{"compound": "CaScGe2", "space_group": "P21/m", "system": "(001) surface", "method": "r2SCAN", "surface energy [J/m²]": 0.77}
{"compound": "monoclinic Au3InBi", "space_group": "#6", "system": "(001) slab, another cut", "method": "r2SCAN+rVV10", "surface energy [J/m²]": 0.52}
{"compound": "OsPtSi", "space_group": "Pnma", "system": "(211) surface", "method": "r2SCAN", "surface energy [J/m²]": 2.16}
{"compound": "rock salt yttrium monosulfide", "system": "(100) slab", "method": "PBE", "surface energy [J/m²]": 0.53}
{"compound": "orthorhombic BaYPd2", "space_group": "#59", "system": "(001) slab", "method": "r2SCAN", "surface energy [J/m²]": 0.22}
{"compound": "orthorhombic BaCaMgGe2", "space_group": "#38", "system": "(001) slab", "method": "r2SCAN", "surface energy [J/m²]": 0.23}
{"compound": "monoclinic NdThP3Se", "space_group": "#11", "system": "(001) slab", "method": "r2SCAN", "surface energy [J/m²]": 0.37}
{"compound": "cubic Sc2OsZn", "space_group": "#225", "system": "(110) slab", "method": "r2SCAN+rVV10", "surface energy [J/m²]": 1.92}
{"compound": "tetragonal Cs3Sr2Al10Ge2", "space_group": "#139", "system": "(001) slab", "method": "r2SCAN+rVV10", "surface energy [J/m²]": 0.10}
{"compound": "cubic Li2RuGe", "space_group": "#216", "system": "(110) slab", "method": "r2SCAN", "surface energy [J/m²]": 1.05}
{"compound": "fluorite-type cobalt disilicide", "space_group": "#225", "system": "(111) slab, no spin", "method": "PBE", "surface energy [J/m²]": 1.44}
{"compound": "orthorhombic PrNiGe", "space_group": "#62", "system": "(101) slab, no spin", "method": "r2SCAN", "surface energy [J/m²]": 0.83}
{"compound": "tetragonal AcIr2B2", "space_group": "#139", "system": "(001) slab, another cut", "method": "PBE", "surface energy [J/m²]": 1.33}
{"compound": "hexagonal Ho2RhSi3", "space_group": "#194", "system": "(10-11) slab", "method": "r2SCAN", "surface energy [J/m²]": 1.39}
{"compound": "tetragonal LaRuSi3", "space_group": "#107", "system": "(101) slab", "method": "r2SCAN", "surface energy [J/m²]": 1.54}
{"compound": "Zr3Nb2Ga3B", "space_group": "P63/mcm", "system": "(0001) surface", "method": "r2SCAN", "surface energy [J/m²]": 2.14}